First-principles data

crystal, symmetry, case, method, remark, strain perpendicular to the (11-20) plane [%]
Al4 Tb1 Y1, P6/mmm, "(11-20) biaxial strain, ε = -1.2%", PBEsol, -, 0.604
wurtzite indium monophosphide, -, "(11-20) biaxial strain, ε = -1%", PBEsol, -, 0.800
C2 K2 Pt1, P-3m1, "(11-20) biaxial strain, ε = +1.5%", PBEsol, -, -1.073
Al1 Cu1 S1 Se1, R3m, "(11-20) biaxial strain, ε = -2.25%", PBE, -, 1.378
Co6 Ge6 Ti1, P6/mmm, "(11-20) biaxial strain, ε = -3.6%", PBEsol, -, 2.817
zirconium(III) nitride (ZrN), P63/mmc, "(11-20) biaxial strain, ε = -1.5%", r2SCAN, -, 0.854
TaNbC, P-3m1, +0.75% biaxial strain in the (11-20) plane, PBE, -, -0.479
Ge5 Si4 Sn1, R3m, "(11-20) biaxial strain, ε = -2%", PBE, -, 1.164
hcp Cu, P63/mmc, +1% biaxial strain in the (11-20) plane, PBEsol, doubtful, -0.812
Cd1 Cu2 Sn1, P-6m2, "(11-20) biaxial strain, ε = +2.4%", PBE, -, -4.124
Ag1 In6 Ni3, P3m1, "(11-20) biaxial strain, ε = -1.2%", PBEsol, -, 1.053
S3 Se1 Zn4, P3m1, "(11-20) biaxial strain, ε = +1%", PBEsol, -, -0.815
δ-WN, P-6m2, -1.5% biaxial strain in the (11-20) plane, PBEsol, -, 1.138
Al1 Ga1 In2 O6, R3, "(11-20) biaxial strain, ε = -0.75%", PBEsol, -, 0.558
C2 Ge1 Si1, R3m, "(11-20) biaxial strain, ε = +1%", PBEsol, -, -0.310
C14 TaCr2, -, "(11-20) biaxial strain, ε = -1.2%", PBE, -, 1.211